Simulation summary

| formula | symmetry | method | result |
|---|---|---|---|
| Ba₃MgO₄ | R3̄c | MACE-MPA-0 (machine-learned potential) | elastic constant C44 32.73 GPa; highest zone-centre vibration of the computed cell 613.1 cm⁻¹; Poisson's ratio (Hill average) 0.299; longitudinal speed of sound in a polycrystal 4.500 km/s; transverse speed of sound in a polycrystal 2.409 km/s; elastic Debye temperature 296.9 K |
| Zr2AuCd | P4mm | PBEsol | elastic constant C13 102.7 GPa; elastic constant C33 143.7 GPa; elastic constant C44 69.81 GPa; Drude plasma energy (mean over directions) 3.567 eV; Drude plasma energy (in the basal plane) 4.052 eV; Drude plasma energy (along c) 2.307 eV |